1. Ti2Ba3O7 [#42]: r2SCAN K_0 101 GPa
2. GaMn2Na5F12 [#2], (112) surface plane: r2SCAN+U IP 5.0 eV
3. SnTi2ZrRa4O12 [#160]: G0W0 with spin-orbit coupling theoretical band gap E_g 4.2 eV
4. Mo3GaNaO8 [#186], (10-10) surface plane: r2SCAN+U IP 4.9 eV
5. Au2BeSiS4 [#23]: r2SCAN enthalpy of formation -0.6 eV/atom
6. PbTl2S2 [#166], (0001) surface plane: r2SCAN+rVV10 γ_surf 0.2 J/m^2
7. NbTiScB6 [#183]: r2SCAN average volume per atom 9 Å³/atom
8. AlGaH4S2BrCl5 [#1], gap: G0W0: the Bethe-Salpeter equation (on r2SCAN's bands, from G0W0's gap) theoretical first bright exciton energy (based on the G0W0 gap) 5.98 eV
9. BaTl4Te3 [#140]: HSE06 theoretical band gap E_g 0.7 eV
10. FeCo2Si6 [P-3m1]: r2SCAN density ρ 5.01 g/cm^3, formation energy ΔE_cp relative to the most competing phases 70 meV atom⁻¹, cohesive energy per atom 4.97 eV/atom, Fermi-level density of states 0.47 per eV per atom
11. sodium orthoborate (Na3BO3) [#176]: r2SCAN shear modulus μ 29 GPa, Young's modulus (Y) 75 GPa
12. PtCu2Y2Sr2BaO10 [#8]: r2SCAN+U K_0 116 GPa